First-principles data

According to PET-OMat-S (machine-learned potential), Ba3EuH4Cl4 (I4mm) has a volume of 23 Å³/atom.